Calculated properties

At the r²SCAN level, Zn2SnO4 (P4122) with Ta replacing 12.5% of the Zn atoms, i.e. 3.1×10²¹ Ta atoms per cm³ (r2SCAN cell dimensions of the dopant-free crystal, periodic neutral dopants on 6-coordinate sites with O ligands, local point group 1, spin-orbit effects excluded) (remark: not checked against measurements; its carriers are neither clearly free nor bound) shows a second-lowest majority-spin Ta d conduction-band level, mean energy above the VBM of 4.99 eV, a lower band edge of the next-to-lowest majority-spin Ta d level inside the conduction band, above E_V of 4.56 eV, a top of the second-lowest majority-spin Ta d level in the conduction band above the valence band edge of 5.54 eV, a tantalum (Ta) d level filling, second-lowest majority-spin level in the conduction band of 0.0 % and a localisation on Ta of the next-to-lowest majority-spin Ta d level in the conduction band of 52 %.